First-principles data

| Compound | Space group | System | Functional | Remark | Result |
|---|---|---|---|---|---|
| isolated neutral Co–Hf diatomic system | - | energetically lowest electronic state obtained | scalar-relativistic r2SCAN | - | E(HOMO) at a distance of 0.7 Å -3.68 eV; E(HOMO) at a distance of 0.8 Å -3.69 eV; E(HOMO) at a distance of 0.9 Å -3.52 eV; E(HOMO) at a distance of 1 Å -3.44 eV; E(HOMO) at a distance of 1.1 Å -3.36 eV; E(HOMO) at a distance of 1.2 Å -3.25 eV |
| SiCl₂CH₃* fragmentation step giving CH₃* + SiCl₂* on an Co(0001) slab | - | - | optB88-vdW//rev-vdW-DF2 | not checked against measurements | reaction energy for separately adsorbed reactants and products 0.28 eV |
| loss of one H atom from adsorbed CH₃CHO to the surface, forming CH₃CO* and H*, on Si-terminated CoSi₂(111) | - | - | optB88-vdW//rev-vdW-DF2 | the same calculation in rev-vdW-DF2 missed its lab check | energy barrier for the surface reaction from the adsorbed initial state 0.76 eV; transition-state energy referenced to the vapor-phase reactant -0.33 eV |
| gas-phase reaction AlCl2(OEt) → AlCl2(OH) + C2H4 | - | - | PBE0-D3(BJ) | not checked against measurements | molar enthalpy of reaction, Δ_rH_m, at 298 K 66.2 kJ mol⁻¹; reaction entropy at 298 K and 1 bar 148 J/(mol K) |
| a free-standing (0001) film of 4 cation layers cut from wurtzite (P63mc) GaN | - | 2×2 cell, with 3 × (F⁻ added on the positive face and H⁺ added on the negative face) per 35 Å² cell | PBEsol on r2SCAN+rVV10 geometries | not checked against measurements | specific surface energy (mean of both faces, relative to the crystal and free HF at 0 K) 0.17 J/m^2; energy above the bulk hexagonal wurtzite phase (P63mc) plus free HF at 0 K 45.3 meV per cation |
| HfO₂ in the polar orthorhombic Pca2_1 phase | - | (101) layer biaxially strained by 0% | r2SCAN+rVV10 | - | average effective coordination number of Hf 6.8; average bond distance of Hf to its bonded neighbors 2.132 Å; average effective coordination number of O 3.4; average bond distance of O to its bonded neighbors 2.131 Å |
| amorphous Si₃N₄ film surface with NH₂ and NH site densities of 4.3 and 4.3 nm⁻², respectively | - | reaction [C6H4N3]* + HfCl4 → Cl* + [C6H4N3]HfCl3 at a full inhibitor layer of benzotriazole (bound by benzotriazole + NH2* → C6H4N3* + NH3; 3.4 per nm²), less one molecule per cell,, 1.16 nm² supercell, gas pressure 10 Pa | transition-state theory on HSE06-D3(BJ)//r2SCAN+rVV10 | not checked against measurements; its edge-sharing tetrahedra may be unusually reactive; one patch of a glass that a learned potential made; the slab has a lower form; with estimated vibrations | E_a for desorption of the gaseous product (Arrhenius, 250 °C) 1.42 eV; log10 of the first-order rate constant for desorption of the gaseous product in s⁻¹ at 250 °C 6.7 |
| Li-B co-doped wurtzite ZnO with 25% Li and 25% B on the cation sites | - | σ = 0, monodomain, single SQS configuration, Zn₂₄Li₁₂B₁₂O₄₈ | HSE06 | not checked against measurements | elastic stiffness constant C11 152 GPa; elastic stiffness constant C12 69 GPa; elastic stiffness constant C13 54 GPa; elastic stiffness constant C33 115 GPa; elastic stiffness constant C44 44 GPa |
| amorphous Al₂O₃ with 7.2 OH/nm² | - | band of the Al-O stretch of OH bonded to Al (the highest in wavenumber of 3 such; one mode per cell), cell area 1.1 nm² | rev-vdW-DF2 | one small patch, and a learned potential made the glass | d_avg of the bonds involved in the stretching mode 1.731 Å |
| the aqueous cleavage of the Ge-O bond of Ge(OH)3-OSiH3 (a cluster model of SiGe's oxide) by Cl⁻ | - | 3 further explicit waters, etchant at 1 mol/L, associative path | ωB97M-V/C-PCM//B3LYP-D4 | this method missed its lab check | G_rel of the reactant complex (RC) at 25 °C, with the infinitely separated reactants set to zero 5.9 kJ mol⁻¹; G(TS1) − G(separated reactants) for Ge–Cl formation at 25 °C 28.9 kJ mol⁻¹; ΔG_IM relative to the sum of the isolated reactants (adduct intermediate, T = 25 °C) 28.5 kJ mol⁻¹; G(TS2) − G(separated reactants) for the Ge–O bond-breaking step at 25 °C 85.2 kJ mol⁻¹; Gibbs free energy of the product complex relative to the separated reactants at 25 °C 36.0 kJ mol⁻¹ |
| Cu₂O(100) with a bridging OH density of 5.6 nm⁻², as a model of the native oxide on Cu | - | reaction BuSH → SBu* + H* (by S-H scission; BuSH = butanethiol), 1.43 nm² supercell, gas pressure 10 Pa | transition-state theory on r2SCAN+rVV10 | this method missed its lab check on sticking probabilities; with estimated vibrations | log10 A (s⁻¹), reaction from the adsorbed state, 250 °C 12.6; log10 k_fwd (k_fwd in s⁻¹, adsorbed reactant) at 250 °C 7.8 |
| the gas-phase dissociative electron attachment e⁻ + CH2F → CH2 + F⁻ | - | - | B2GP-PLYP-D3(BJ)//ωB97X-D3(BJ) | not checked against measurements | thermodynamic energy threshold E_thr at 0 K 1.73 eV |
| the reaction CH2CH* → CH2* + CH* on Al-terminated Al3Ta(110) | - | - | harmonic transition-state theory on rev-vdW-DF2 | this method missed its lab check on barriers | lg(k_fwd/s⁻¹) at 200 °C 0.7; lg(k_fwd/s⁻¹) at 300 °C 2.8; lg(k_fwd/s⁻¹) at 400 °C 4.3; log10 k_b (s⁻¹ per site, unit coverages) at 300 °C 3.1 |
| clean Ta(110) | - | ordered monolayer of the phosphonic acid C18H39O3P (R-PO(OH)2 → RPO3H* + ½ H2, R = octadecyl), areal density 5.21 nm⁻², 2-molecule supercell | rev-vdW-DF2 | this kind of calculation missed its lab check; such tilts were far too large | average chain tilt angle with respect to the surface normal 23 degrees |
| O vacancy near the amorphous Al₂O₃/amorphous InGaZnO₄ interface | - | 2.4 Å into the amorphous InGaZnO4 from interface 1, total charge +2, reaction: H in the O vacancy + H on a nearby anion → the vacancy + H2 | r2SCAN | one path at one site in one model; the reactants have a lower arrangement; not checked against measurements | forward activation energy 0.91 eV; energy of reaction (final minus initial state) 0.71 eV |
| TiSi₂ | Fddd, #70 | interstitial nitrogen diffusion, in the [001] direction, where diffusion is slowest, indexed with a, b, c in order of increasing length | RPBE + harmonic transition-state theory on rescaled r2SCAN geometries and vibrations | not checked against measurements | common logarithm of the diffusion constant in m² s⁻¹ at 100 °C -18.2; common logarithm of the diffusion constant in m² s⁻¹ at 400 °C -13.0; common logarithm of the diffusion constant in m² s⁻¹ at 800 °C -10.6; activation energy for diffusion from the Arrhenius slope at 400 °C 0.86 eV; log10 of the diffusion pre-exponential factor D_0 (m²/s) at 400 °C -6.6 |
| (001)-oriented polar orthorhombic Hf₀.₅Zr₀.₅O₂ (space group Pca2_1) between short-circuited (110)-oriented molybdenum electrodes | - | bcc Mo strained to fit an ordered-alloy film of 8 cation layers, sharp interfaces, single domain, P defined relative to cubic fluorite, top-electrode interface with 100% La substitution in the outermost cation layer and 1/2 O removed per substituent, poled away from the top electrode | LDA on r2SCAN+rVV10 geometries | the same calculation in HSE06 missed its lab check | conduction-band offset from the electrode Fermi level (P away from the interface) 1.91 eV; electron Schottky barrier height with polarization pointing toward the interface 1.15 eV; hole barrier Φ_h at the interface with negative bound polarization charge 2.08 eV; hole injection barrier at the electrode to which the polarization points 2.84 eV |
| gaseous i-C3F7I⁺ | - | doublet, cation of: heptafluoro-2-iodopropane | ωB97X-D3(BJ) | - | Hirshfeld q_min(F) -0.04 e; highest net charge on an individual fluorine atom from Hirshfeld population analysis -0.01 e; Hirshfeld q_min(C) 0.03 e; highest net charge on an individual carbon atom from Hirshfeld population analysis 0.21 e; Hirshfeld partial charge on iodine 0.72 e; minimum Hirshfeld spin population on any F atom 0.00 |
| initially bare Cu(111), after adsorbing 13.7 S per nm² | - | removal of one surface atom as Cu(g), 0.66 nm² cell | rev-vdW-DF2//r2SCAN+rVV10 | not checked against measurements; a rebuilt layer, which a real surface needn't reach; an upper bound | removal energy at the easiest site found, with any ligands taken from the surface 3.75 eV |
| WC | P6̄m2, #187 | structure type WC, tensile axis ∥ [101̄0], other σ_ij = 0 | r2SCAN | this method missed its lab check | ideal tensile strength (first maximum of the true stress) 78.3 GPa; σ_ideal/E 0.122 |
| freestanding (111) film of orthorhombic TiO₂ (brookite, space group Pbca) with a thickness of 3 cation layers | - | Miller indices referred to a 9.2 × 5.4 × 5.1 Å cell, clean surface | r2SCAN+rVV10 | the same calculation in HSE06 missed its lab check; the k-mesh can miss a band edge | ionization energy (IE) from the bulk VBM to the mean vacuum level of the two faces 7.47 eV |
| polar orthorhombic (Pca21) Hf0.5Zr0.5O2 with La on 3.12% of the cation sites, Y on 3.12% of the cation sites and compensating vacancies on 1.56% of the O sites | - | stress-free, one quasi-random Hf15Zr15LaYO63 cell, lowest unconstrained path found for polarization reversal in 32 formula units | HSE06 on r2SCAN+rVV10 geometries | not checked against measurements | switching barrier E_b 35.8 meV per formula unit |
| gaseous Cu(NMe2)2 | - | name: bis(dimethylamido)copper | ωB97M-V//ωB97X-D3(BJ) | spin-contaminated | N 2p contribution to the hole orbital after ionisation without geometry relaxation 74 %; H 1s contribution to the hole orbital after ionisation without geometry relaxation 15 %; Cu 3d contribution to the hole orbital after ionisation without geometry relaxation 9 %; RMS radius of the orbital vacated by vertical ionization 1.5 Å |
| oxygen vacancy near the interface of silicon (111) with SiO₂ | - | d = 5.6 Å from interface 2 into a-SiO₂, local coordination 2 × Si | HSE06 | one site in one model; one charge is only metastable; this method missed its lab check; includes rebonding | 1D configuration coordinate offset ΔQ, charge states +2/0 15.5 amu^½ Å |
| the second intermediate in the aqueous cleavage of the Si-O bond of Si(CH2NH2)(OH)2-OSiH3 (a cluster model of a low-k film or a silane's monolayer) by water (helped by H3PO4) | - | 3 further explicit waters, etchant at 1 mol/L, associative path; at this point: adduct | ωB97M-V/SMD//B3LYP-D4 | - | Wiberg bond index of the Si–O bond to the leaving group 0.49; IAO atomic charge at the Si centre 1.76 e; IAO charge on the leaving O -0.98 e |
| B1-phase GaN with Ca occupying 4.17% and Ta occupying 2.08% of cation sites | - | zero stress, one Ga₄₅Ca₂TaN₄₈ special quasirandom structure (SQS) | r2SCAN+rVV10 | - | average effective coordination number of N 5.8; average bond distance of N to its bonded neighbors 2.115 Å |
| manganese substituted for aluminum at the (112)[11̄0] symmetrical tilt grain boundary in theta-CuAl₂ | - | solute swapped for an Al atom 1.8 Å from the plane of the boundary, one per 0.83 nm² of boundary area | r2SCAN | not checked against measurements | segregation energy relative to a substitutional site in bulk CuAl₂ (negative = favorable segregation) -0.17 eV |
| amorphous InZnO_x (In/Zn = 5/1) | - | O atom (bonded to 3 In and 1 Zn; 3.26 Å from the defect) at an O vacancy holding two H (charge +2; as one H on metal and a hydroxyl; the missing O was bonded to 4 In and 1 Zn; nearest metals Zn at 2.0 Å, In at 2.3 Å, In at 2.6 Å, In at 2.7 Å and In at 2.8 Å) | r2SCAN | not checked against measurements; a learned potential made the glass; without the cell's charged background, about 0.2 eV higher per unit of positive charge; with the core hole its sign may differ | initial-state ΔBE(O 1s) vs. the O mean in the defect-free film 0.03 eV; initial-state O 1s core-level binding energy shift relative to the same atom in the defect-free structure 0.17 eV |
| amorphous-phase Ga₂O₃ | - | Ga atom (with a share of the trapped electrons; neighbours O at 1.88, 1.91 and 1.95 Å; nearest metal Ga at 2.51 Å; 3.58 Å from the defect) at interstitial H (charge -1; as a hydroxyl; nearest metals Ga at 2.4 Å, Ga at 2.6 Å, Ga at 2.7 Å, Ga at 2.8 Å and Ga at 2.9 Å) | HSE06 ΔSCF on r2SCAN geometries | not checked against measurements; a learned potential made the glass; metals trap two of the electrons, and in HSE06 such forms are almost never as stable as charge +1; includes a lasting rearrangement of the glass; without the cell's charged background, about 0.2 eV higher per unit of positive charge | Ga 2p BE shift vs. mean Ga BE of the defect-free film -0.22 eV |
| MoSi₂ | I4/mmm, #139 | suspended (110)-oriented film, 1.81 nm in thickness,, thickness: 8 atomic layers, top-side adsorbate: ordered O at 5.6 atoms/nm², temperature: 300 K, transport direction: [11̄0] | PBEsol on rescaled r2SCAN geometries | not checked against measurements | ballistic conductance per unit width at E − E_F = -0.2 eV 5.07 G₀/nm; ballistic conductance per unit width at E − E_F = -0.1 eV 4.70 G₀/nm; ballistic conductance per unit width at E − E_F = +0.1 eV 7.32 G₀/nm; ballistic conductance per unit width at E − E_F = +0.2 eV 6.97 G₀/nm |
| Si2N2O | Cmc21 | vacancy of O, charge +1, spin 1/2, about Cs symmetry, nucleus: N with 3 Si at 1.69 to 1.75 Å, 1.69 Å from the atom with the most spin, mean of 2 alike, the higher in isotropic coupling's size of 2 such | PBEsol on HSE06 geometries | this charge is never the stable one | isotropic part of the nitrogen-14 hyperfine tensor 12.3 MHz; nitrogen-14 anisotropic hyperfine parameter (A∥ − a)/2 2.77 MHz; e²Qq/h (¹⁴N) -1.82 MHz; spin-up minus spin-down electron count in the atom's Voronoi cell 0.056 electrons |
| amorphous-phase In₂O₃ | - | In atom (with a share of the trapped electrons; neighbours O at 2.05, 2.07 and 2.29 Å; nearest metal In at 2.87 Å; 1.62 Å from the defect) at an O vacancy (charge 0; the missing O was bonded to 4 In; nearest metals In at 1.6 Å, In at 1.8 Å, In at 2.2 Å, In at 2.5 Å and In at 3.6 Å) | r2SCAN | such values missed their lab check, which had only other elements; a learned potential made the glass | quadrupole coupling constant C_Q of ¹¹⁵In -382 MHz; asymmetry η_Q of the quadrupole coupling tensor 0.84 |